compound	space group	case	method	remark	result
hexagonal Laves phase Os2Y	-	-	SCAN	-	density of states N(E) averaged over approximately EF ± 0.4 eV 0.821 states/eV per atom
WTaN2	Pmm2, no. 25	-	r2SCAN meta-GGA	-	density of states N(E) averaged over approximately EF ± 0.4 eV 0.385 states/eV per atom
NbVO4	Cmmm, no. 65	-	r2SCAN meta-GGA	-	density of states N(E) averaged over approximately EF ± 0.4 eV 0.407 states/eV per atom; spin polarization ratio near the Fermi energy 85.95 %; highest spin magnetic moment among all atomic sites 1.677 Bohr magnetons
WCrCN	Pmm2, no. 25	vanadium replacing chromium, with 25% vanadium	DFT (PBEsol)	-	density of states N(E) averaged over approximately EF ± 0.4 eV 0.350 states/eV per atom
WTa2S6	-	2D sheet	PBE+SOC	-	density of states N(E) averaged over approximately EF ± 0.4 eV 0.486 states/eV per atom
Be5Zr	P6/mmm	neutral Zr vacancy, 54-atom cell	DFT (PBE)	-	density of states N(E) averaged over approximately EF ± 0.4 eV 0.296 states/eV per atom
ReWMoS6	Cm, no. 8	-	rev-vdW-DF2	doubtful	density of states N(E) averaged over approximately EF ± 0.4 eV 0.430 states/eV per atom
MoTiS3Se	P3m1, no. 156	neutral sulfur on the molybdenum site, 24 atoms/cell	PBE+D3(BJ)	doubtful	density of states N(E) averaged over approximately EF ± 0.4 eV 0.469 states/eV per atom
α-Ta2C	P-3m1, no. 164	tungsten replacing tantalum, substituted fraction x = 1/18	DFT (PBEsol)	-	density of states N(E) averaged over approximately EF ± 0.4 eV 0.290 states/eV per atom
BiIn7	P-6m2, no. 187	-	DFT-LDA	doubtful: the k-mesh, or the interpolation on it, may be too coarse	density of states N(E) averaged over approximately EF ± 0.4 eV 0.505 states/eV per atom
AgCsF3	I4/mcm, no. 140	neutral cesium vacancy defect, 30 atoms/cell	DFT (PBEsol)	-	density of states N(E) averaged over approximately EF ± 0.4 eV 0.217 states/eV per atom
Fe2O3	R-3c, no. 167	neutral iron vacancy defect, 40 atoms/cell	DFT (PBE)	-	density of states N(E) averaged over approximately EF ± 0.4 eV 0.738 states/eV per atom; spin polarization ratio near the Fermi energy -76.21 %; M_tot per cell 18 Bohr magnetons; highest spin magnetic moment among all atomic sites 1.153 Bohr magnetons
Rh3Th	Pm-3m, no. 221	neutral thorium self-interstitial, 32 atoms/cell	r2SCAN meta-GGA	-	density of states N(E) averaged over approximately EF ± 0.4 eV 0.911 states/eV per atom
SnNiAg2	P4/nmm, no. 129	cadmium replacing silver (13-fold site), with 6.25% cadmium	DFT (PBEsol)	-	density of states N(E) averaged over approximately EF ± 0.4 eV 0.435 states/eV per atom
CaCu5-type Cu5Sr	P6/mmm, no. 191	zirconium replacing strontium, with 25% zirconium	r2SCAN+D3(BJ)	-	density of states N(E) averaged over approximately EF ± 0.4 eV 0.469 states/eV per atom
BC2As	Pmm2	neutral B vacancy, under +1% of biaxial strain in the (100) plane, 32-atom cell	PBE+D3(BJ)	-	density of states N(E) averaged over approximately EF ± 0.4 eV 0.115 states/eV per atom